- Cs2TeO2F4 (C2/m), neutral F vacancy, 36-atom cell, from the pure elements: r2SCAN formation energy E_f 4.0 eV
- Sc4IrCu2Al (R-3m), (10-10) surface, 6.6 Å film: HISS (remark: doubtful: it includes the strain energy of another functional's geometry) surface energy per unit area 1.7 J/m²
- ScCu5 (P6/mmm), Pd substituting for Cu (6-fold site), 10% Pd: r2SCAN unit cell dimension a 4.838 Å, lattice parameter c 4.144 Å, average distance from the dopant site to its 6 nearest neighbors 2.544 Å, per-atom volume change ΔV/V0 2.416 %
- Ta₅Mo₂ (No. 139), (001)-oriented surface, d_slab = 11.4 Å: r2SCAN mean nearest-neighbour (NN) spacing 2.788 Å, height difference between the highest and lowest nuclei in the film 9.623 Å, min. internuclear distance 2.775 Å
- Co2AgS4 (I41/amd), Bi substituting for Ag, 1 in 4: BEEF-vdW density of electronic states g(E) within roughly 0.4 eV on either side of the Fermi level 0.472 states/eV per atom
- SnZrCl6 (R-3), Sb substituting for Sn, 1 in 4: HISS total magnetization of the cell 1 μ_B, largest atomic spin magnetic moment 0.474 μ_B
- RhTeBr (P21/m), sheet, 2 layers: r2SCAN+D3(BJ) VBM depth below vacuum 6.1 eV
- Sr₃Mg₂Al₄ (No. 12): HISS density of electronic states g(E) within roughly 0.2 eV on either side of the Fermi level 0.427 states/eV per atom
- SrCaZnP₂ (No. 36): PBEsol ΔEf -1.0 eV/atom
- Mg₂Pt₃Al (No. 65), Li_Mg (site 3 of 3), on 1 of 12 sublattice sites: HSE06 density of electronic states g(E) within roughly 0.4 eV on either side of the Fermi level 0.169 states/eV per atom
- monoclinic Sr₂ScSbO₆, (010)-oriented surface, d_slab = 11.4 Å: HSE06 VBM depth below vacuum 7.0 eV
- AuCu₃Al₂ (No. 141): r2SCAN mean atomic volume 13 Å³/atom